DFT results

At the DFT-PBEsol level, Sb3SiSr4Zn2 (space group Cm, no. 8) shows a mass density of 4.89 g/cm^3 and a Fermi-level density of states of 0.45 per eV per atom.